| Compound | Space group | Theory | Calculated direct gap E_g^dir [eV] |
|---|---|---|---|
| orthorhombic TlPbSCl | #36 | r²SCAN | 1.73 |